r²SCAN predicts that Ti2WGe2 in P4/mbm has a bulk modulus of 177 GPa.